Crystal & System & Functional & Remark & s-orbital spin population in the atom's PAW sphere [electrons] \\
\hline
reduced-density amorphous InGaZnO₄ (ρ = 5.53 g cm⁻³) & H atom (neighbours Zn at 1.75 Å (which has 3 O), Zn at 1.77 Å (3 O); nearest O at 2.56 and 2.71 Å) at an O vacancy with one H 2.1 Å away (charge 0; as H on metal; the missing O was bonded to 2 In and 1 Zn; the metals nearest to the vacant site are In at 2.1 Å, In at 2.1 Å, Zn at 2.4 Å, Zn at 3.6 Å and Zn at 3.6 Å) & r²SCAN & a learned potential made the glass; the structure isn't a minimum in HSE06; it may ionize in a larger cell; this form is never the stable one in HSE06 & 0.018 \\